Simulation summary

r2SCAN + T-matrix predicts that substitutional K on the C site (K_C) in 3C-SiC (net charge +3 e) (remark: not checked against measurements; the defect's scattering is probably a little low; a weak resonance can come from the cell's size) has a resonance frequency for phonon scattering of 3.2 THz.